| compound | symmetry | method | remark | energy of mixing from YIr3B2 and YIr3Al2 in the P6/mmm structure [meV/atom] |
|---|---|---|---|---|
| Y₂Ir₆Al₃B | P-6m2, No. 187 | LDA | doubtful: it includes the strain energy of another functional's geometry | 75.53 |